With HSE, we obtain for the (010) surface of SrVO3 [P21/m] (7.9 Å film) an ionization energy of 4.64 eV.
With HSE, we obtain for the LiN2U (001) surface [I41/amd, no. 141] (11.0 Å slab) an ionization energy of 3.10 eV.
With r²SCAN, we obtain for the (010) surface of Mn2HfWO8 [Cmmm] (7.0 Å film) (remark: not the ground state) an ionization energy of 6.70 eV.
Calculations on the AsGaMg (100) surface [C2, no. 5] (11.1 Å slab) with HSE yield an ionization energy of 4.56 eV.
With r²SCAN, we obtain for the BaO3PtSr (100) surface [C2/m, no. 12] (19.4 Å slab) an ionization energy of 2.22 eV.
With HSE, we obtain for the CdSe4TeZn4 (100) surface [I-4m2, no. 119] (4.1 Å slab) an ionization energy of 6.00 eV.
Calculations on the OZn (001) surface [Pbca, no. 61] (8.4 Å slab) with r²SCAN+D4 yield an ionization energy of 6.12 eV. In the lab, OZn (P63mc) shows an ionisation energy of 7.3 eV (n-type, depends on adsorbed gases).
Calculations on the CrInO3 (0001) surface [R-3, no. 148] (9.4 Å slab) with r²SCAN yield an ionization energy of 4.60 eV.